Calculated properties

LAK on r2SCAN geometries predicts that an O atom (bonded to 2 Ga and 1 Zn; to 1 In and 2 Ga without the defect; 3.38 Å from the defect) at an O vacancy (charge 0; the missing O was bonded to 1 In and 2 Zn; nearest metals In at 2.0 Å, Zn at 2.2 Å, Zn at 2.6 Å, Ga at 3.1 Å and Ga at 3.3 Å) in low-density amorphous InGaZnO4 (4.75 g/cm³) (remark: such values missed their lab check; a learned potential made the glass; includes a lasting rearrangement of the glass; the sign means little, as η is near 1) has a quadrupole coupling C_Q of ¹⁷O of 3.90 MHz.